Computed values

We ran DFT-r2SCAN on a (10-12)-oriented ScBiTeO6 surface in #163 (O-terminated, with O and O beneath) and found that its surface energy is 0.85 J/m².

When a (1 0 1)-oriented Pd7MnP2 surface in #139 (Pd-terminated, with Mn beneath) is calculated with DFT-r2SCAN, the work function is 4.30 eV.

When aluminum at the silicon position in Ga3Sr3SbSi2O14 in #150 is calculated with r2SCAN with HSE06 band edges, the unpaired electrons (charge +1) is 0.00, the unpaired electrons (charge 0) is 1 and the unpaired electrons (charge -1) is 0.00.

We ran DFT-HSE06 on an aluminum-site vacancy in Al2Cs3Sb3 in #11 and found that its transition level above valence band (+1/-1) is 0.58 eV and its transition level below conduction band (+1/-1) is 0.67 eV.